With HSE06, we obtain for Zn4FeSc5(110) surface [P4/mmm] (film thickness 4.6 Å) a work function of 3.4 eV.